DFT results

Compound	Symmetry	System	Theory	Remark	Result
SrZn	No. 166	-	LDA	-	calculated E_gap 0.00 eV
Lu2PbF2	R-3m	-	r²SCAN+rVV10	-	formation energy -2.12 eV per atom
ZrInGa2	I-4m2	-	GGA-PBEsol	-	second-order elastic constant C13 48.66 GPa; second-order elastic constant C33 185.6 GPa; second-order elastic constant C44 70.23 GPa; isotropically averaged Drude plasma energy 4.918 eV; in-plane Drude plasma frequency 5.074 eV; bare c-axis plasma frequency ωp,c 4.590 eV
SrCa3O8	No. 3	-	mTASK	-	hole effective mass mh* harmonically averaged over directions 1.632 m_0
MgCd4SeTe4	No. 160	-	rev-vdW-DF2	-	hole effective mass mh* harmonically averaged over directions 0.146 m_0
Sr3CaHg2Ge2	P-4m2	-	MACE-MPA-0 (machine-learned potential)	-	Debye characteristic temperature from elastic data 210.5 K
PtIr3Ge2Si2	Amm2	-	GGA-PBEsol	-	volume per atom 14.3 A^3/atom
Pb4Se2STe	No. 65	-	GGA-PBEsol	-	GH 29.28 GPa; VRH-averaged elastic modulus E 74.03 GPa; maximum phonon frequency at Γ (simulation cell) 167.6 cm⁻¹; Voigt-Reuss-Hill Poisson ratio ν_VRH 0.264; longitudinal sound speed in the polycrystalline material 3.330 km/s; transverse sound velocity vt of the polycrystalline aggregate 1.885 km/s
Rh3Cd	No. 194	-	HSE	-	GH 77.77 GPa; VRH-averaged elastic modulus E 206.5 GPa; second-order elastic constant C11 309.4 GPa; second-order elastic constant C12 163.0 GPa; second-order elastic constant C13 117.5 GPa; second-order elastic constant C33 386.0 GPa
InGaPSb	No. 160	-	MS2	doubtful: it includes the strain energy of another functional's geometry	formation energy -0.11 eV per atom
InGa2AlP4	No. 82	-	GGA-PBEsol	-	average ε∞ 10.15; zero-frequency electronic refractive index (directional average) 3.186
ScTe	No. 194	-0.8% isotropic strain within the (0001) plane	r²SCAN	-	ε⊥ (normal to the (0001) plane) 0.845 %